We ran r2SCAN on epsilon-Ti2N (P42/mnm) and found that its mean Ti Bader volume is 12.5 Å³ and its mean N Bader volume is 11.9 Å³.

We ran r2SCAN on CaCuP₂ (Fmm2, no. 42) and found that its mean Ca Bader volume is 13.3 Å³, its mean Cu Bader volume is 12.0 Å³ and its mean P Bader volume is 23.3 Å³.

When Sc5TiCu4 (P4/mmm) is calculated with r2SCAN, the mean Sc Bader volume is 12.3 Å³, the mean Ti Bader volume is 26.4 Å³ and the mean Cu Bader volume is 22.7 Å³.

When C₁₄H₁₃BrClN₃O₃ (P-1, no. 2) is calculated with r2SCAN+rVV10, the mean C Bader volume is 9.3 Å³, the mean H Bader volume is 5.4 Å³, the mean O Bader volume is 16.1 Å³, the mean N Bader volume is 13.8 Å³, the mean Br Bader volume is 33.4 Å³ and the mean Cl Bader volume is 31.0 Å³.

We ran r2SCAN+U on Sr₃LaMn₄O₁₂ (Pmm2, no. 25) and found that its mean Sr Bader volume is 14.9 Å³, its mean La Bader volume is 16.7 Å³, its mean Mn Bader volume is 6.7 Å³ and its mean O Bader volume is 11.4 Å³.

We ran r2SCAN on Ag₂Nb₃TeSe₆ (Amm2, no. 38) and found that its mean Ag Bader volume is 23.4 Å³, its mean Nb Bader volume is 14.2 Å³, its mean Te Bader volume is 33.5 Å³ and its mean Se Bader volume is 24.3 Å³.

We ran r2SCAN+rVV10 on RbLiCl2 (Cmcm) and found that its mean Rb Bader volume is 27.3 Å³, its mean Li Bader volume is 3.6 Å³ and its mean Cl Bader volume is 36.6 Å³.

When Mn₆Sn₂CN (P4/mmm, no. 123) is calculated with r2SCAN, the mean Mn Bader volume is 11.6 Å³, the mean Sn Bader volume is 23.6 Å³, the mean C Bader volume is 11.3 Å³ and the mean N Bader volume is 10.7 Å³.

When SrCa₂SnBr₈ (P2/m, no. 10) is calculated with r2SCAN+rVV10, the mean Sr Bader volume is 19.4 Å³, the mean Ca Bader volume is 14.0 Å³, the mean Sn Bader volume is 23.4 Å³ and the mean Br Bader volume is 41.5 Å³.

We ran r2SCAN+rVV10 on Rb₆BaBr₈ (Fm-3m, no. 225) and found that its mean Rb Bader volume is 29.8 Å³, its mean Ba Bader volume is 28.0 Å³ and its mean Br Bader volume is 47.7 Å³.

We ran r2SCAN on YSc₃O (P2₁/c, no. 14) and found that its mean Y Bader volume is 29.0 Å³, its mean Sc Bader volume is 20.6 Å³ and its mean O Bader volume is 12.8 Å³.

When Cu₁₂Zn₅Ga₂ (C2/m, no. 12) is calculated with r2SCAN, the mean Cu Bader volume is 12.4 Å³, the mean Zn Bader volume is 12.3 Å³ and the mean Ga Bader volume is 14.0 Å³.